First-principles data

Calculations on HgCd2Mg3S6 (P3m1) with optB86b-vdW (remark: doubtful: it includes the strain energy of another functional's geometry) yield a ΔEf of -1.0 eV/atom.
Calculations on Ca4SbTe2Cl (I4/mmm) with BLYP (remark: doubtful: it includes the strain energy of another functional's geometry) yield a ΔEf of -1.7 eV/atom.
With DFT-r2SCAN, we obtain for Cd2ZnSeTeS (Cc) a ΔEf of -0.7 eV/atom.
With DFT-HSE06, we obtain for LaSc2In (P4/mmm) a ΔEf of -0.2 eV/atom.
Calculations on MoTaN2 (Pmn21) with PET-MAD-S 1.6 (machine-learned potential) yield a ΔEf of -0.6 eV/atom.
With r2SCAN+SOC, we obtain for ScCa2Se3 (Immm) a ΔEf of -2.1 eV/atom.
Calculations on AlZnY2 (Fm-3m) with PET-OMAD-S (machine-learned potential) yield a ΔEf of -0.4 eV/atom.
Calculations on LiGaSeS (I212121) with SevenNet-l3i5 (machine-learned potential) yield a ΔEf of -1.0 eV/atom.